## substitutional N on the O site in amorphous In-Zn-O (In:Zn = 1:2)
HISS results
remark: a learned potential made the glass; not checked against measurements, and a related check on crystals missed; a single hole may be bound too weakly
standard deviation over sites of the effective correlation energy U: 0.79 eV